Calculations on the Cl_{Te} defect (site 2 of 3) in Hf3SSe2Te3 in P3m1 (8.33% Cl-doped) with DFT (LDA) yield a density of electronic states g(E) within roughly 0.4 eV on either side of the Fermi level of 0.273 states/eV per atom.

Calculations on a neutral Se interstitial in NbWSe4 in P-6m2 (54-atom cell) with optB88-vdW yield a density of electronic states g(E) within roughly 0.4 eV on either side of the Fermi level of 0.289 states/eV per atom.

With DFT (LDA), we obtain for TaPbSeS in P31m (remark: doubtful) a density of electronic states g(E) within roughly 0.4 eV on either side of the Fermi level of 0.318 states/eV per atom.

Calculations on the Ag_{Pt} defect in NiAs-type PtSn (25% Ag-doped) with DFT-PBE yield a density of electronic states g(E) within roughly 0.4 eV on either side of the Fermi level of 0.444 states/eV per atom.